the O-site N dopant in a-InGaZnO$_4$ (270 K/ps quench) (O site with d(O–Ga) = 1.90 Å, d(O–Zn) = 1.98, 2.05 Å and d(O–In) = 2.19 Å in the defect-free cell, ε$_F$ at CBM, μ = ½E(N$_2$) and ½E(O$_2$)) was studied in HSE06 (remark: a learned potential made the glass; not checked against measurements, and a related check on crystals missed; a single hole may be bound too weakly; one site in one model), where its formation energy (charge 0) equals 4.77 eV.
Within optB88-vdW//rev-vdW-DF2, CH$_3$NC* on Co/Si-terminated CoSi(100) (remark: the same calculation in rev-vdW-DF2 missed its lab check) is found to have a formation energy (against CH4(g), NH3(g) and H2(g)) of 2.23 eV.
Within optB88-vdW//rev-vdW-DF2, AlCl3I adsorbed on Al-terminated Al3Ta(110) (remark: the same calculation in rev-vdW-DF2 missed its lab check; some starts fell apart, so it may be short-lived) is found to have a formation energy (against Al(s), HCl(g), HI(g) and H2(g)) of -6.55 eV.
Within r2SCAN+rVV10//rev-vdW-DF2, atomic Co adsorbed on Si-terminated CoSi2(111) precovered with 2.7 Co per nm² (slab cell with a surface area of 1.12 nm²) (remark: the same calculation in rev-vdW-DF2 missed its lab check on clean surfaces; may include the slab's own magnetism) is found to have a formation energy (against Co(s)) of 0.19 eV and a change in adsorption energy from the clean surface (positive if weaker) of 0.47 eV.
Within rev-vdW-DF2, the cyclic adsorbate cyclo[CCCHCHCHCH] on a Ru(0001) slab (remark: this method missed its lab check) is found to have a formation energy (against CH4(g) and H2(g)) of 5.86 eV.
interstitial fluorine in amorphous indium gallium zinc oxide (In:Ga:Zn = 2:3:1) (fluoride site at q = -1, F–In bond lengths 2.08, 2.14 and 2.63 Å, E$_F$ at the CBM, referenced to ½F$_2$) was studied in HISS (remark: a learned potential made the glass; not checked against measurements; one site in one model), where its formation energy (charge -1) equals -3.68 eV.
cyclo[C(CH$_3$)(SiH)CHCHCHCH]/PtSi(011), Si-terminated (axes b < a < c) was studied in RPBE//rev-vdW-DF2 (remark: the same calculation in rev-vdW-DF2 missed its lab check), where its formation energy (against CH4(g), SiH4(g) and H2(g)) equals 6.92 eV.
Within rev-vdW-DF2, CHC(O)CFO/Cu(111) (remark: this method missed its lab check) is found to have a formation energy (against CH4(g), H2O(g), HF(g) and H2(g)) of 5.66 eV.
Within rev-vdW-DF2, surface-bound Mo(c-CCHCHCHCHCH) on Mo (110) (remark: this method missed its lab check) is found to have a formation energy (against Mo(s), CH4(g) and H2(g)) of 5.27 eV.
atomic Al on AlCl-precovered Rh(111) (9.9 AlCl/nm²) (slab cell with a surface area of 1.01 nm²) was studied in optB88-vdW//rev-vdW-DF2 (remark: the same calculation in rev-vdW-DF2 missed its lab check on clean surfaces; the layer rearranges into a higher form than its reference, and a lower one may exist), where its formation energy (against Al(s)) equals -0.56 eV and its change in adsorption energy from the clean surface (positive if weaker) equals 0.62 eV.
Within HSE06 (relaxed in HSE06), fluorine incorporated in place of oxygen in an amorphous Ga-Zn-O network (Ga-to-Zn ratio of 2 to 1) (O site originally coordinated by two Ga (1.80, 1.84 Å) and one Zn (2.13 Å), Fermi level at the CBM, referenced to ½F$_2$ and ½O$_2$) (remark: a learned potential made the glass; not checked against measurements; one site in one model) is found to have a formation energy (charge +1) of -0.35 eV.
Within optB88-vdW//rev-vdW-DF2, SiCl2SiCl3 adsorbed on Si-terminated ZrSi2(021) (axes c < a < b) (remark: the same calculation in rev-vdW-DF2 missed its lab check) is found to have a formation energy (against HCl(g), SiH4(g) and H2(g)) of -5.47 eV.